Calculated properties

Compound	Symmetry	System	Functional	Result
TaFe3	Fm-3m, #225	-	GGA-PBEsol	density of states within about 0.2 eV of the Fermi level 0.470 states/eV per atom; mean Fermi velocity 3.276 10⁵ m/s; spin polarisation near the Fermi level 3.25 %; largest spin moment on one atom 2.533 μB
HgMn3S4	P-3m1, #164	P = 1.5 GPa	GGA-PBE	computed band gap 0.0 eV
Rb2VTe3O12	R-3m, #166	-	PBE+U	lattice constant a 7.286 Å; lattice constant c 17.40 Å
WFe	Cmmm, #65	biaxially strained by -2.4% in the (001) plane	GGA-PBEsol	lattice constant a 3.054 Å; lattice constant b 4.087 Å; lattice constant c 4.163 Å; density 15.32 g/cm³; mean distance to the nearest neighbour 2.551 Å; shortest distance from W to its first shell of neighbours 2.551 Å